* CsNa8B21O36 (I-4), F-on-O substitution (F_O), site 8g at 0.1 0.79 0.96, in the growth that favours it most: r2SCAN with HSE06 band edges ΔHf (EF = E_VBM + Eg/2) 0.39 eV